First-principles data

r2SCAN shifted to the HSE06 gap predicts that Nb6 O29 Sr14 (space group No. 1) has a n (λ = 589 nm, E at 61° to c) of 1.95, a refractive index at 589 nm in a direction 30° from the b axis of 1.96 and a n (λ = 589 nm, E at 29° to c) of 1.97.
r²SCAN gives Y2NiGa10 (space group I4/mmm) a minimum Ga–Ga interatomic distance of 2.38 Å, a minimum nickel–gallium bond distance d_min of 2.47 Å and a minimum yttrium–gallium bond distance d_min of 3.13 Å.
r²SCAN predicts that Ba1 F8 Pb1 Sr2 (space group No. 139) has an energy above the ground-state hull of 10 meV per atom, a cohesive energy of the solid of 5.09 eV per atom, a ρ of 5.36 g/cm3 and a ΔE_f with SOC of -3.765 eV per atom.
r2SCAN+U gives Mn1 O8 P2 Pb1 (space group No. 12) a minimum phosphorus–oxygen bond distance d_min of 1.51 Å, a minimum manganese–oxygen bond distance d_min of 1.85 Å and a minimum lead–oxygen bond distance d_min of 2.61 Å.